First-principles data

Ca substituting for Na in NaHF2 (I4/mcm) (1 in 8) was studied in DFT-PBEsol, where its substitution energy E_sub equals 0.60 eV.
Within r2SCAN+rVV10, Sn substituting for In in a sheet of BiInS3 (1 in 7) (remark: doubtful: it includes the strain energy of another functional's geometry) is found to have a substitution energy E_sub of 1.05 eV.
Within DFT-PBE, Br on the S site (Br_S) (site 5 of 6) in MoW3S6Se2 (Pm) (1-in-12 replacement) (remark: doubtful: it includes the strain energy of another functional's geometry) is found to have a substitution energy E_sub of 1.61 eV.
Within SevenNet-l3i5 (machine-learned potential), P substituting for O (next to 2 Ir and 1 Ru) in RuIrO4 (Cmmm) (under -1.5% of biaxial strain in the (100) plane ({110} on the underlying tetragonal axes), 1 in 16) is found to have a substitution energy E_sub of 2.55 eV.
Within PET-OMAD-S (machine-learned potential), Sc on the Zr site (Sc_Zr) in ZrBeB (P-6m2) (1-in-8 replacement) is found to have a substitution energy E_sub of 0.85 eV.
Mo on the W site (Mo_W) (site 2 of 4) in W4Ge3Si5 (Cm) (1-in-12 replacement) was studied in PET-OMAD-S (machine-learned potential), where its substitution energy E_sub equals -0.60 eV.
Ga substituting for Hg in CdHg2Te3 (C2) (1 in 8) was studied in optB86b-vdW (remark: doubtful: it includes the strain energy of another functional's geometry), where its substitution energy E_sub equals 0.17 eV.
In on the W site (In_W) in a sheet of WSeTe (1-in-12 replacement) was studied in vdW-DF-cx (remark: doubtful: it includes the strain energy of another functional's geometry), where its substitution energy E_sub equals 2.58 eV.
Within DFT (LDA), As substituting for Te (site 1 of 4) in Cd5SeTe4 (R3m) (1 in 16) (remark: doubtful: it includes the strain energy of another functional's geometry) is found to have a substitution energy E_sub of 1.35 eV.
Within DFT-PBE, Te on the P site (Te_P) (site 2 of 4) in Ga2In3P4As (Cm) (1-in-12 replacement) (remark: doubtful) is found to have a substitution energy E_sub of 0.30 eV.
Mg on the Cu site (Mg_Cu) (site 1 of 2) in Cu3AsSe4 (I-42m) (1-in-12 replacement) was studied in PW91 (remark: doubtful: it includes the strain energy of another functional's geometry), where its substitution energy E_sub equals -2.03 eV.
Within DFT-PBEsol, Na on the Ba site (Na_Ba) in cubic perovskite barium ruthenate (1-in-7 replacement) is found to have a substitution energy E_sub of 3.24 eV.
O on the N site (O_N) in SrBaNBr (R3m) (1-in-7 replacement) was studied in DFT-PBEsol, where its substitution energy E_sub equals -3.25 eV.
Within SevenNet-l3i5+D3(BJ) (machine-learned potential), Ga on the Zn site (Ga_Zn) in ZnCd2Te3 (P3m1) (1-in-4 replacement) is found to have a substitution energy E_sub of 0.29 eV.
Within PBE+D3(BJ), Bi on the Mo site (Bi_Mo) (site 1 of 3) in ReMo3S8 (Pmm2) (1-in-6 replacement) is found to have a substitution energy E_sub of 5.81 eV.
Within PBE+D3(BJ), Cd on the In site (Cd_In) in GaInSSe (R3m) (1-in-7 replacement) is found to have a substitution energy E_sub of 0.97 eV.